First-principles data

1. Pd2PtSeS5, sheet: r²SCAN theoretical energy gap 1.49 eV